Computed values

With harmonic transition-state theory on r2SCAN+rVV10//rev-vdW-DF2, we obtain for the reaction SiC(CH3)(NCH3)2* → Me-amd* + Si* on Ni/Si-terminated NiSi(010) (axes b < a < c) (Me-amd: N,N'-dimethylacetamidinate) (remark: the same calculation in rev-vdW-DF2 missed its lab check on barriers) a lg(k_rev/s⁻¹) at 300 °C, site-normalised, unit coverages of -0.9.

Calculations on interstitially incorporated O close to where an amorphous Al₂O₃ film meets bixbyite-phase In₂O₃(001) (2.7 Å into the amorphous Al2O3 from interface 2, bonded to 1 Al + 1 In + 1 O at charge +2, bonded to 3 Al at charge -2) with hybrid DFT (HSE06) (remark: one site in one model; a metastable level; its depth differs with its charge; this method missed its lab check; includes rebonding) yield a vertical level above valence band of bixbyite In2O3 (charge +1 to 0) of 3.36 eV, a structural relaxation energy after vertical charging, q = +1 to q = 0 of 2.36 eV and an offset ΔQ of the potential energy minima in the configuration coordinate diagram, +1/0 of 14.6 amu^½ Å.

Calculations on interstitial nitrogen diffusion in Al₃Ni₂ (No. 164) (parallel to the (001) plane, where diffusion is fastest, p(N₂) = 1 bar, dilute limit, compound formation neglected) with r2SCAN + harmonic transition-state theory (remark: not checked against measurements; the lowest interstitial has a host atom off its site, which may take a high barrier to reach; in the undisturbed crystal it would dissolve less, bind to vacancies more strongly and perhaps move faster; the barrier within one plane is at rougher settings; one hop wasn't confirmed by a DFT saddle, so a barrier may be higher; reaching this path from the most stable site may cost more) yield a log10 permeability in atoms/(m·s) at 100 °C of -1.1, a log10 permeability in atoms/(m·s) at 400 °C of 7.1 and a log10 permeability in atoms/(m·s) at 800 °C of 11.0.

Calculations on a tungsten–nitrogen defect pair (W_{Hf}–N_{O}) in ZrHfO₄ (No. 7) (polar orthorhombic phase, Hf and Zr in alternate (001) planes, charge -1, spin 1, on the O site with 2 Hf and 2 Zr at a mean 2.19 Å, about C1 symmetry, nucleus: W with 1 N at 2.05 Å and 6 O at 2.06 to 2.30 Å, part of the defect and with the most spin) with PBEsol on HSE06 geometries (remark: transition-metal guests' couplings missed their lab check; the orbital term is left out, and may be large; the isotropic part lacks core polarization) yield a dipolar hyperfine constant T(¹⁸³W) (A∥ = A_iso + 2T) of 8.18 MHz.

Calculations on Li on Al's site next to S on N's site in wurtzite AlN (P63mc) (charge +1, spin 1, about Cs symmetry, nucleus: Al with 4 N at 1.86 to 1.93 Å, 1.93 Å from the atom with the most spin, mean of 2 alike) with PBEsol on HSE06 geometries (remark: the isotropic part lacks core polarization) yield an a_iso(²⁷Al) of -8.92 MHz and a ²⁷Al dipolar hyperfine coupling b (A∥ = a_iso + 2b) of 0.92 MHz.

Calculations on the 4H-SiC(0001̄) surface with every top C atom bearing one H, once 2.0 H/nm² have been adsorbed (surface area of 0.98 nm² per cell) with r2SCAN+rVV10 (remark: a rebuilt layer, which a real surface needn't reach; from a provisional projection; on the hexagonally stacked one of this polytype's two terraces) yield a mean H-Si ICOHP for added H bonded to 1 Si of -6.47 eV and a mean H-Si bond order (ICOBI) for added H bonded to 1 Si of 0.90.

With spin-polarized r2SCAN+rVV10 on geometries relaxed without spin, we obtain for a (001)-oriented ferroelectric PbTiO₃ film (P4mm) sandwiched between short-circuited cobalt-terminated CoAl(001) electrodes (16 cation planes thick, ending in TiO2 below and PbO above, CsCl-type CoAl strained to fit the film, abrupt single-domain model, at the top electrode) (remark: the same calculation in r2SCAN+rVV10 missed its lab check; carriers spilled into the film in r2SCAN+rVV10, so barriers and fields reflect a pinned band edge, not the interface; sensitive to spin; includes any change in the interface's bonding) a ΔφBn on switching P from pointing toward the electrode to pointing away from it of 0.47 eV.

Calculations on a surface Al atom (bonded to 6 Al, and to Cl and Ta of the adsorbate; 0.4 Å above the adsorbate-free surface's top heavy atom) beside intact adsorbed TaCl5 on adsorbate-free Al(111) (at a coverage of 0.91/nm²) with r2SCAN+rVV10 yield a smallest bond length d(Al–Al) of 2.79 angstrom, a maximum Al–Al bond length of 2.90 angstrom, an interatomic distance of the Al-Cl bond (substrate to adsorbate) of 2.32 angstrom and an interatomic distance of the Al-Ta bond (substrate to adsorbate) of 3.13 angstrom.

Calculations on a beryllium-on-zinc substitution (Be_{Zn}) in GaInZnO₄ (No. 160) (RTA, T = 300 K, defect concentration 1×10²⁰ cm⁻³, charge state 0, ordered model) with r2SCAN + T-matrix and Boltzmann transport (remark: this method missed its lab check; the real, disordered material conducts heat much less well) yield a phonon mean-free-path threshold below which 50% of heat conduction occurs of 190 nm.

With HSE06 (relaxed in HSE06), we obtain for interstitial F in a non-crystalline In-Ga-Zn mixed oxide (In:Ga:Zn = 2:1:1 by moles of metal) (at a site where it sits at charge -1 as a fluoride ion, F bonded to In at 2.14 Å, Zn at 2.26 Å and Ga at 2.30 Å, EF at the CBM, referenced to ½F₂) (remark: a learned potential made the glass; not checked against measurements; one site in one model; includes a lasting rearrangement of the glass) a formation energy at charge -1 of -3.07 eV.

With DFT (r2SCAN), we obtain for an O atom (bonded to 1 Ga and 2 Zn; 3.40 Å from the defect) at interstitial H (charge +1; as a hydroxyl; nearest metals Ga at 2.5 Å, Zn at 2.5 Å, Zn at 2.8 Å, Ga at 3.0 Å and Zn at 3.3 Å) in amorphous Ga-Zn-O with Ga:Zn = 1:2 (remark: such values missed their lab check; a learned potential made the glass; includes a lasting rearrangement of the glass) a C_Q(¹⁷O) of 5.09 MHz and an EFG asymmetry parameter η of 0.70.

Calculations on adsorbed SiHCl₃ on the silicon-terminated (111) surface of NiSi₂ already bearing 5.2 CH₂CHCH₂ per square nanometer (in-plane cell area 1.15 nm²) with rev-vdW-DF2 (remark: this method missed its lab check on clean surfaces; the surface itself rearranges; the layer has a lower arrangement that the search missed; the search may have missed a lower arrangement of the layer) yield a ΔE_ads (negative for stable adsorption) of -0.43 eV and a ΔΔE_ads vs. clean surface (positive = weaker binding) of -0.04 eV.

Calculations on a Zn atom (neighbours O at 1.94, 1.97, 1.97 and 2.34 Å; nearest metal Ga at 2.98 Å; 3.84 Å from the defect) at an O vacancy (charge +1; the missing O was bonded to 2 Ga and 1 Zn; nearest metals Ga at 1.7 Å, Zn at 2.3 Å, Ga at 3.1 Å, Ga at 3.3 Å and Ga at 3.4 Å) in amorphous Ga-Zn-O with Ga:Zn = 2:1 with HSE06 on r2SCAN geometries (remark: not checked against measurements; a learned potential made the glass; it may ionize in a larger cell; the isotropic part lacks core polarization; this form is never the stable one in HSE06) yield an isotropic part of the ⁶⁷Zn hyperfine interaction of 20.9 MHz, a smallest-magnitude principal value of the ⁶⁷Zn hyperfine tensor of 20.1 MHz, a principal ⁶⁷Zn HFCC (middle in magnitude) of 20.6 MHz and a largest-magnitude ⁶⁷Zn A-tensor principal component of 22.1 MHz.

Calculations on a sulfur–barium defect pair (S_{O}–Ba_{Hf}) in monoclinic HfO₂ (No. 14) (charge +1, spin 1/2, on the O site with 3 Hf at a mean 2.08 Å, about C1 symmetry, nucleus: O with 1 S at 2.02 Å and 3 Hf at 2.14 to 2.22 Å, 2.02 Å from the atom with the most spin) with hybrid DFT (HSE06) (remark: this charge is never the stable one) yield an oxygen-17 hyperfine interaction tensor eigenvalue closest to zero of -9.78 MHz, an oxygen-17 hyperfine interaction tensor eigenvalue with the middle absolute value of -10.7 MHz, a principal component of A(¹⁷O) with the largest absolute value of -101 MHz and a core spin-polarisation contribution to A_iso(¹⁷O) of 25.3 MHz.

With r2SCAN molecular dynamics, we obtain for the recoil ejection of Mg from the surface of initially bare MgO(100) surface with O replaced by 2 F (5.7 per nm²) (Mg launched straight out along the surface normal, E_recoil = 13.44 eV, 1×Mg-O + 4×Mg-F bonds, 0.16 Å under the highest atom, A = 1.41 nm², T = 0 K, one run) a local moment μ_Mg (within atomic spheres, t = 5.29 fs) of 0.00 μB, a local moment μ_Mg (within atomic spheres, t = 10.91 fs) of 0.00 μB, a local moment μ_Mg (within atomic spheres, t = 16.14 fs) of 0.06 μB, a local moment μ_Mg (within atomic spheres, t = 23.41 fs) of 0.12 μB, a local moment μ_Mg (within atomic spheres, t = 32.16 fs) of 0.19 μB and a local moment μ_Mg (within atomic spheres, t = 40.87 fs) of 0.22 μB.

Calculations on a C atom (bonded to 2 H, O and C; one of 4 alike) of intact adsorbed Hf(OEt)4 on a-SiO₂ (4.1 OH/nm²) (at a coverage of 0.34/nm²) with r2SCAN ΔSCF on r2SCAN+rVV10 geometries (remark: its lab check passed, but had no case like this; one small patch, and a learned potential made the glass; the surface is metastable, as it has a lower form; at best metastable, as a reacted form is lower) yield a C 1s binding energy (referenced to the vacuum level of the adsorbate-free surface, calibrated to one measured line) of 291.86 eV.